Q: What does rev-vdW-DF2 give for OH on the 0.5 ML threefold-O (2×1) precovered Mo(110) surface (associative (non-dissociative) adsorption at 0.89 nm⁻²)?
A: The shortest bond from adsorbate O to surface Mo is 2.10 Å.

Task: estimate the ωB97M-V//ωB97X-D3(BJ) result for the gas-phase dissociation MgCl(OiPr)⁻ → Mg(OiPr)⁻ + Cl (remark: not checked against measurements).
Answer: dissociation energy at 0 K 4.19 eV

Task: estimate the HSE06+D3(BJ)//r2SCAN+rVV10 result for an adsorbed cobalt cluster of 2 atoms on single-layer WS₂ (best structure from the search, no reaction with the substrate) (remark: the same calculation in r2SCAN+rVV10 missed its lab check; rests on an intact structure that is metastable against reacting with the surface).
Answer: binding energy per atom against isolated adatoms (positive if bound) 0.24 eV, energy to detach one atom as an isolated adatom 0.49 eV and binding energy per atom against free atoms (positive if bound) 1.46 eV

Q: What does RPBE//r2SCAN+rVV10 give for the etch step (*Si)2(*SiCl)SiCl + HF(g) → (*Si)2(*SiCl)SiF + HCl(g) (HF replacing Cl) on Cl/Si(100)-(2×1) with Cl-Si-Si-Cl dimers (supercell cross-section 1.18 nm²) (remark: not checked against measurements)?
A: The adsorption energy before reaction (negative if bound) is 0.02 eV, the reaction energy (from the separated reactants to the separated products) is -0.29 eV, the reaction energy (from the separated reactants to the adsorbed products, before desorption) is -0.28 eV and the desorption energy of the gaseous product is -0.01 eV.

Task: estimate the optB88-vdW//rev-vdW-DF2 result for the reaction MoO₂Cl₂* + H* → MoO₂Cl* + HCl* on Si-terminated Mo₅Si₃(110) (remark: the same calculation in rev-vdW-DF2 missed its lab check).
Answer: activation barrier from the separately adsorbed reactants 1.54 eV

Q: What does ωB97M-V//ωB97X-D3(BJ) give for the gas-phase dissociation Pt(CO)2(CNMe)⁺ → Pt(CO)2⁺ + CNMe (CNMe: methyl isocyanide) (remark: not checked against measurements; far from the other functionals)?
A: The dissociation energy at 0 K is 2.52 eV.

Task: estimate the CCSD(T)//ωB97X-D3(BJ) result for the gas-phase ion-pair formation e⁻ + AlMe2(NMe3) → AlMe2⁻ + NMe3⁺ + e⁻ (remark: not checked against measurements).
Answer: thermochemical threshold energy at 0 K 7.93 eV

Q: What does optB88-vdW//r2SCAN+rVV10 give for the reaction Cl* + SiHCl3 → H* + SiCl4 on Si0.5Ge0.5(100)-(2×1), with one Cl on each dimer atom (1.22 nm² cell) (remark: r2SCAN+rVV10 missed its lab check on barriers; one random arrangement of the alloy)?
A: The activation barrier (from the adsorbed state) is 1.68 eV and the transition-state energy (relative to the separated reactants) is 1.30 eV.

Task: estimate the ωB97M-V//ωB97X-D3(BJ) result for the gas-phase ion-pair formation e⁻ + SiMe(NH2)2 → Si(NH2)2⁺ + CH3⁻ + e⁻ (remark: not checked against measurements).
Answer: thermochemical threshold energy at 0 K 9.75 eV

Q: What does DFT (r2SCAN) give for a Ga atom (bonded to 4 O; 3.68 Å from the defect) at an O vacancy holding one H (charge -1; as H on metal; the missing O was bonded to 3 In; nearest metals In at 1.4 Å, In at 2.1 Å, In at 2.3 Å, Zn at 2.9 Å and Zn at 3.3 Å) in amorphous 4:2:3 indium-gallium-zinc oxide (remark: such values missed their lab check; a learned potential made the glass; it may ionize in a larger cell; metals trap two of the electrons, and in HSE06 such forms are almost never as stable as charge +1; the sign means little, as η is near 1)?
A: The quadrupole coupling C_Q of ⁷¹Ga is 15.8 MHz and the field-gradient asymmetry η is 0.94.

Q: What does optB88-vdW//rev-vdW-DF2 give for AlF3 adsorbed on W(110) (remark: the same calculation in rev-vdW-DF2 missed its lab check)?
A: The adsorption energy (negative if bound) is -2.00 eV and the formation energy (against Al(s), HF(g) and H2(g)) is -6.07 eV.

Q: What does HSE06+rVV10 on r2SCAN+rVV10 geometries give for free-standing defect-free H-phase MoS₂ monolayer with one Na adatom, at 6% biaxial tensile strain (remark: not checked against measurements)?
A: The barrier to pass through the sheet from where it lands is 3.82 eV.

Task: estimate the r2SCAN+rVV10 result for antipolar orthorhombic (Pbca) Hf₀.₅Zr₀.₅O₂ doped with 6.25 cat.% La, charge-compensated by oxygen vacancies on 1.56% of the O sites (Hf₁₅Zr₁₅La₂O₆₃ SQS supercell, one configuration, matched to the polar phase's (001) plane at -2% biaxial strain, own lowest-energy orientation).
Answer: volume per cation site 33.91 Å³ and mean in-plane stress (positive if tensile) -0.1 GPa

Q: What does RPBE on r2SCAN+rVV10 geometries give for one Ta atom on free-standing monolayer InSe with one Se vacancy in the upper face (remark: the same calculation in r2SCAN+rVV10 missed its lab check; a lower state that displaces an atom of the sheet isn't counted)?
A: The binding energy (at its deepest site, against the free atom, positive if bound) is 4.18 eV and the energy relative to an adatom on the pristine sheet (at its deepest site) is 0.12 eV.

Task: estimate the HISS result for an O vacancy with 2 N in place of 2 O beside it near the interface of amorphous Al2O3 on bixbyite In2O3(001) (0.1 Å into the amorphous Al2O3 from interface 1) (remark: one site in one model; a nearby site is lower; a lower state of another sort isn't counted; a lower structure may be missing; includes a wider rearrangement of the stack; not checked against measurements).
Answer: passivation reaction energy (negative if exothermic) exchanging atoms with N2 molecules and O2 molecules (Fermi level at mid-gap of bixbyite In2O3) 8.56 eV

Task: estimate the B2GP-PLYP-D3(BJ)//ωB97X-D3(BJ) result for the gas-phase dissociation VH → V + H (remark: not checked against measurements; a ground state's spin is unsure).
Answer: bond dissociation energy at 0 K 2.28 eV

Task: estimate the scalar-relativistic Hartree-Fock result for an isolated system of one neutral zirconium atom and one neutral ruthenium atom (pair energy minus the sum of the isolated-atom energies, lowest state found) (remark: not checked against measurements).
Answer: interaction energy (0.3 Å apart) 10520.9 eV, interaction energy (0.35 Å apart) 7156.0 eV, interaction energy (0.4 Å apart) 5084.1 eV, interaction energy (0.45 Å apart) 3562.7 eV, interaction energy (0.5 Å apart) 2565.8 eV and interaction energy (0.6 Å apart) 1445.2 eV

Task: estimate the rev-vdW-DF2 result for diffusion of subsurface H toward the Si-terminated C54-TiSi₂(111) surface (axes a < b < c, 1.5 H atoms/nm², from its most stable site 2.15 to 4.3 Å deep to that up to 2.15 Å deep) (remark: not checked against measurements; the clean surface is partly reconstructed).
Answer: overall barrier (without zero-point energy) 0.40 eV, zero-point correction to the barrier -0.06 eV and rate prefactor (300 °C) 1.3e+13 s⁻¹

Task: estimate the RPBE//r2SCAN+rVV10 result for the reaction Ti(NMe2)4 → Ti(NMe2)3* + NMe2* (dissociative adsorption) on Ru(0001)-(2×2)-O surface (0.25 ML, hcp sites) (periodic surface cell, 1.01 nm²) (remark: r2SCAN+rVV10 missed its lab check on barriers; a higher saddle may lie on the way; crowded by its periodic images; other bonds change too; the saddle covers only a later part of the step).
Answer: activation barrier (from the start of the path) 0.06 eV, transition-state energy (relative to the separated reactants) 1.44 eV, reverse barrier 0.18 eV and overall barrier (largest rise from any state to a later one) 1.44 eV

Q: What does HSE06 ΔSCF on r2SCAN geometries give for an interstitial Cu atom (Cuᵢ) in monoclinic HfO₂ (P2₁/c, no. 14) (charge +1, atom: Hf with 7 O at 2.09 to 2.22 Å and 1 Cu at 2.67 Å, 2.7 Å from the defect) (remark: such values missed their lab check, which had only other elements; the frozen core may make Hf's shifts 10 to 20% too large)?
A: The core-level Hf 4f binding-energy shift (relative to the perfect crystal) is 0.25 eV.

Q: What does RPBE on rescaled rev-vdW-DF2 geometries give for B substituting for one Si atom at a depth of 0.6 Å in Co/Si-terminated CoSi(100) (remark: the same calculation in rev-vdW-DF2 missed its lab check on pure metals; the clean slab may be magnetic)?
A: The substitution energy (B taken from gaseous BH3 minus 3/2 H2, Si returned to solid Si) is 0.84 eV.

Q: What does r2SCAN + spin-orbit coupling give for V₂CAs (P6₃/mmc, no. 194) (geometry optimized at the r²SCAN level)?
A: The mean Fermi velocity is 3.89 ×10⁵ m/s.

Q: What does CCSD(T)//ωB97X-D3(BJ) give for dissociative electron ionisation of an isolated GeF(OH) molecule into Ge(OH)⁺, atomic fluorine and 2 outgoing electrons (remark: not checked against measurements)?
A: The thermochemical threshold energy at 0 K is 12.56 eV.

Task: estimate the vdW-DF2 result for Pt(MeCp)Me3 adsorbed on bare Pt(111) (associative (non-dissociative) adsorption at 0.94 nm⁻²) (remark: the same calculation in r2SCAN+rVV10 missed its lab check; partly dissociated, with a bond stretched by over 18%).
Answer: adsorption energy (negative if bound) -0.83 eV